Simulation summary

1. otherwise H-passivated Si(001)-2×1 surface with rebonded SB steps, reaction PH2C(CH3)3(g) → PHC(CH3)3* + H* (dissociative adsorption) at two neighbouring rebonded atoms at a step's foot (bare Si and bare Si), in-plane supercell area 4.73 nm²: r2SCAN+rVV10 ZPE contribution to the surface reaction barrier E$_a$, referenced to the adsorbed reactant -0.11 eV, ΔZPE of the transition state relative to the separated reactants -0.08 eV, ZPE contribution to the adsorption energy of the precursor state before reaction 0.04 eV, change in the product's energy relative to the separated reactants on including ZPE 0.00 eV
2. α-cristobalite SiO$_2$(101) surface with 4.9 single silanols/nm², etch step (*O)3TiF + HCl(g) → (*O)2TiClF···*OH (HCl adding across the Ti-O back bond; Ti in place of the reacting Si atom), A$_{cell}$ = 1.63 nm²: r2SCAN+rVV10 zero-point contribution to the activation barrier measured from the adsorbed reactant -0.06 eV, ZPE(TS) − ZPE(separated reactants) -0.01 eV, zero-point contribution to the adsorption energy of the reactant 0.06 eV, zero-point term in the energy of reaction, referenced to the separated reactants 0.14 eV
3. Ge(111), with one F on each top Ge atom, etch step (*Ge)2GeF2 + HF(g) → (*Ge)GeF3 + *GeH (HF breaking the Ge-Ge back bond; once the site has reacted with 1 F2), 1.25 nm² cell: r2SCAN+rVV10 (remark: an adsorbed atom starts beneath the surface; other bonds change too) zero-point contribution to the activation barrier measured from the adsorbed reactant -0.06 eV, ZPE(TS) − ZPE(separated reactants) 0.01 eV, zero-point term in the energy of reaction, referenced to the separated reactants 0.01 eV
4. H-terminated Si(001)-(2×1), reaction Ge2H6(g) + H* → GeH3* + GeH4(g) (exchange with a surface group; the molecule's Ge atom gives one of its own H atoms to the leaving group, and takes the surface's) at a surface Ge atom next to Ge, in-plane supercell area 2.36 nm²: r2SCAN+rVV10 ZPE contribution to the surface reaction barrier E$_a$, referenced to the adsorbed reactant -0.10 eV, ΔZPE of the transition state relative to the separated reactants -0.07 eV, ZPE contribution to the adsorption energy of the precursor state before reaction 0.03 eV, change in zero-point energy from the separated reactants to the separated products -0.02 eV